Computed values

compound  case  method  remark  oxygen-17 quadrupolar coupling C_Q [MHz]
a-InGaZnO₄ at a low density of 5.53 g/cm³  O atom (bonded to 1 In, 1 Ga and 1 Zn; 3.56 Å from the defect) at an O vacancy holding one H (charge +1; as H on metal; the missing O was bonded to 1 Ga and 2 Zn; nearest metals Ga at 1.7 Å, Zn at 2.0 Å, Ga at 3.0 Å, Zn at 3.1 Å and Ga at 3.7 Å)  HSE06 on r2SCAN geometries  such values missed their lab check; a learned potential made the glass  4.06